DFT results

Q: What does r²SCAN give for Mn at a (10-11)[1-210] STGB in hcp Ru (substituting for Ru, 1.52 solute atoms per nm²) (remark: the functionals differ on the solute's moment)?
A: The Mn solute magnetic moment is 2.97 μ_B.